GGA-PBEsol predicts that GeSiC2 (P3m1) (+2% biaxial strain in the (0001) plane) has a static ε_r of 11.1.

GGA-PBE gives ordered Ga0.25Al0.75N (#215) (-1% isotropic strain within the (001) plane) a static ε_r of 9.0.

In the lab, SiO2 (cristobalite, P41212) at ambient pressure shows a static permittivity of 3.81 (ceramic, microwave frequency). GGA-PBEsol predicts that α-cristobalite silica (#92) (P = 8 GPa) has a static ε_r of 4.9.

As measured, unstrained BaZrO3 (perovskite, Pm-3m) has a static permittivity of 43 (298 K). LDA predicts that cubic BaZrO3 (Pm-3m) (+0.8% uniaxial strain along [111]) (remark: doubtful) has a static ε_r of 56.4.

GGA-PBEsol gives ordered BaHf0.5Zr0.5O3 (#123) a static ε_r of 53.7.

GGA-PBEsol gives B4AlNP4 (#160) a static ε_r of 9.7.

Experimentally, P3N5 (amorphous) has a static permittivity of 4.4 (film, 298 K, plasma-deposited, independent of frequency). LDA gives gamma-triphosphorus pentanitride (-1.2% isotropic strain within the (001) plane) a static ε_r of 10.3.

GGA-PBE predicts that BaLaGaO4 (#107) (uniaxial strain ∥ [001]: +3%, transverse dimensions constant) has a static ε_r of 41.4.